DFT results

When a Ga atom (bonded to 4 O; 3.76 Å from the defect) at an O vacancy (charge +2; the missing O was bonded to 1 Ga and 2 Zn; nearest metals Zn at 2.1 Å, Ga at 2.5 Å, Zn at 2.5 Å, Ga at 2.6 Å and Ga at 3.7 Å) in amorphous gallium zinc oxide with an atomic Ga:Zn ratio of 1:2 is calculated with LAK on r²SCAN geometries (remark: such values missed their lab check; a learned potential made the glass), the quadrupole coupling C_Q of ⁷¹Ga is 8.6 MHz. When C54 titanium digermanide (upper face (110), I parallel to the (110) plane and ⊥ [1-10], single grain, diffuse surfaces (p = 0), lattice axes ordered a < b < c) is calculated with r²SCAN + a Boltzmann size-effect model (remark: not checked against measurements; its bulk resistivity comes from a calculation that missed its lab check), the thin-film resistivity at 295 K (5 nm thick) is 30.3 μΩ cm, the thin-film resistivity at 295 K (10 nm thick) is 21.9 μΩ cm and the thin-film resistivity at 295 K (20 nm thick) is 17.6 μΩ cm. We ran HSE06 on a La atom occupying a Zr lattice site (La_Zr) in monoclinic zirconium dioxide (remark: less sure for a partly filled d or f shell; the host's gap may be too narrow; not checked against measurements) and found that its transition level above valence band (+1/-1) is 0.96 eV and its transition level below conduction band (+1/-1) is 4.30 eV. We ran HISS on the Ge–vacancy complex (Ge_Si–v_N) in beta-silicon nitride (N site with Si coordination number 3 and average bond distance 1.73 Å, supercell moment 0 μB for charge +3, 1 μB for charge +2) (remark: one charge is never the lowest (negative U)) and found that its mass-weighted displacement ΔQ between the charge states (+3/+2) is 5.98 amu^½ Å and its largest displacement of an atom between the charge states (+3/+2) is 0.67 Å. When the gas-phase dissociative ionization e⁻ + GaMe2I → GaMeI + CH3⁺ + 2 e⁻ is calculated with r²SCAN-D4//ωB97X-D3(BJ) (remark: not checked against measurements), the thermochemical threshold energy at 0 K is 13.02 eV. We ran harmonic transition-state theory on RPBE//rev-vdW-DF2 on scission of surface-bound CCHCH2CCCHCHC into surface-bound CHCHCCCH2CHC and a carbon adatom on Ir(111) and found that its log10 of the forward rate constant in s⁻¹ (200 °C) is -5.6, its log10 of the forward rate constant in s⁻¹ (300 °C) is -2.4, its log10 of the forward rate constant in s⁻¹ (400 °C) is -0.1 and its log10 of the backward rate constant in s⁻¹ (300 °C, per site at unit coverages) is 1.7. When wz-GaN with a cation-site Sc concentration of 8.33% ((0001) film, equibiaxial strain +2%, one SQS realization (Ga44Sc4N48), single polarization domain) is calculated with PBEsol (remark: not checked against measurements), the elastic constant C11 is 291 GPa, the elastic constant C12 is 105 GPa, the elastic constant C13 is 94 GPa, the elastic constant C33 is 295 GPa and the elastic constant C44 is 89 GPa. When MoOCl4 adsorbed on bare TiN(100) slab (slab cell with a surface area of 1.16 nm²) is calculated with r²SCAN+rVV10 (remark: not checked against measurements; the adsorbed molecule has a nearly broken bond), the molecular adsorption energy (negative if bound) is -6.12 eV. When La,Ce-codoped polar orthorhombic (Pca2_1) HfO2 with La on 6.25% and Ce on 3.12% of the cation sites and compensating vacancies on 1.56% of the O sites (zero pressure, single Hf29La2CeO63 SQS realization, uniform (no nucleation or domain walls) switching via Pbcm with through-plane O displacement past the cations) is calculated with HSE06 on r²SCAN+rVV10 geometries (remark: not checked against measurements), the switching barrier is 174.8 meV per formula unit. We ran RPBE//r²SCAN+rVV10 on the reaction 1/2 Cl2(g) → Cl(surface) on initially bare cubic TaN(100), after adsorbing 20.8 Cl per nm² (0.77 nm² cell) (remark: not checked against measurements; a rebuilt layer, which a real surface needn't reach; r2SCAN+rVV10's magnetism here may be an artefact; the slab may be too thin; the starting surface has a lower form) and found that its mean reaction energy (from zero up to this coverage) is -1.72 eV and its mean reaction energy (from 15.6 per nm² up to this coverage) is -1.23 eV. We ran RPBE on rescaled r²SCAN geometries on a freestanding NW (wire axis ∥ [001], D = 0.95 nm) of tetragonal TiAl (titanium aluminide) (space group P4/mmm) (indices of the four-atom cell, 18 atoms per repeat, as Al9Ti9, in a competing spin state with moments of up to 1.05 μB that sum to 3.91 μB) and found that its relative energy per 18-atom cell (above its spin state with moments of up to 1.11 μB that sum to 4.73 μB) is 0.010 eV. We ran HSE06 ΔSCF on an N atom (bonded to 3 Si at 1.72 to 1.93 Å; 1.9 Å from the defect's centre; 1.3 Å into the amorphous Si3N4 from the interface) at a Si dangling bond (backed by three N) (charge -1; 2.3 Å into the amorphous Si3N4 from the interface) in a stack of SiO2-on-Si3N4 structure (model no. 2) (remark: atoms' shifts narrowly missed their lab check; one small model of the interface) and found that its core-level N 1s binding-energy shift (relative to the mean line inside the amorphous Si3N4 without the defect) is -1.15 eV. We ran r2SCAN on GaAs (F-43m) with Bi replacing 3.12% of the As atoms (6.9×10²⁰ cm⁻³) (non-SOC calculation, ordered array of neutral impurities, host at its undoped r2SCAN lattice constants) (remark: not checked against measurements) and found that its number of free carriers per dopant in the host's bands is 0.00. We ran r2SCAN on In2O3 (Ia-3) with W on 3.12% of the In sites (9.5×10²⁰ cm⁻³) (periodic array of neutral dopants, site beside 6 O, at the undoped r2SCAN lattice, site symmetry 2, no spin-orbit coupling) (remark: not checked against measurements; another form is close in energy, and other methods may prefer it) and found that its magnetic moment per dopant is 1.88 μB, its magnetic moment on W is 1.42 μB and its magnetic moment on W's neighbors is 0.03 μB. When the reaction MoO2Cl2 → MoO2Cl* + Cl* at a full inhibitor layer of butanoic acid (bound by nPrCOOH → C4H7O* + O* + ½ H2; 3.9 per nm²) on bare Mo(110) (1.54 nm² cell) is calculated with rev-vdW-DF2//r²SCAN+rVV10 (remark: not checked against measurements; the inhibitors move aside, over an unknown barrier), the reaction energy (from the separated reactants to the adsorbed products) is -1.08 eV. We ran r²SCAN on r²SCAN+rVV10 geometries on a C atom (in C6H19HfInN3O2; bonded to 3 H and N; 4.9 Å above the adsorbate-free surface's top heavy atom; one of 5 alike) of the adsorbed product of the step In-O-H* + Hf(NMe2)4 → In-O-Hf(NMe2)3* + HNMe2 (earlier: InMe3 binds at O-H and loses Me as CH4, then H2O replaces the grafted group's Me with OH, releasing CH4 (twice)) on α-cristobalite SiO2(101) slab with single (Q3) silanols at a coverage of 4.9 nm⁻² (surface coverage 0.61 nm⁻²) (remark: the product may have lower forms) and found that its Bader charge of C (ground state) is 0.45 e, its Bader charge of C (with the core hole, counting its charge) is -0.73 e, its adsorbate's gain of Bader electrons with the core hole (which overstates the charge transfer) is 0.08 and its range of the initial-state C 1s shifts over the like atoms (highest less lowest) is 0.18 eV.